First-principles data

Within r2SCAN+rVV10, the reaction Si-H* + Zr(MeCp)2Me(OMe) → Si-Zr(MeCp)2(OMe)* + CH4 (ligand exchange on a hydrogen-ended surface) on hydrogen-passivated Si(100)-2×1 surface with one H bonded to each dimer Si atom (periodic cell with a 1.18 nm² cross section) is found to have an outward dipole of the supercell after the reaction and removal of any gaseous by-product, minus that of the pre-reaction surface of 0.80 e Å.